First-principles data

At the DFT-LDA level, the (001) monoclinic RbBeI$_{3}$ surface [C2/m, #12] (18.0-Å-thick slab) shows a computed electronic band gap of 3.57 eV.

At the DFT (PBEsol) level, the (10-10) hexagonal Sc$_{2}$Co$_{3}$Ga surface [P6$_{3}$/mmc, #194] (4.3-Å-thick slab) shows a net spin moment of 0.41 μ_B/atom.

At the DFT (r2SCAN) level, the (101) tetragonal Zr$_{2}$TiZn$_{3}$ surface [P4/mmm, #123] (12.2-Å-thick slab) shows a mean density of states in a window of roughly ±0.2 eV centred on E$_{F}$ of 0.870 states/eV per atom.

At the rev-vdW-DF2 level, Pb$_{\mathrm{Ti}}$ in orthorhombic TiBrI$_{2}$ [Amm2, #38] (on 1 of 8 sublattice sites) shows a mean density of states in a window of roughly ±0.4 eV centred on E$_{F}$ of 0.743 states/eV per atom.